Calculated properties

gas-phase reaction NH2I → NHI + H | CCSD(T)//PBE0-D3(BJ) (remark: not checked against measurements) | BDE at 298 K: 396.4 kJ/mol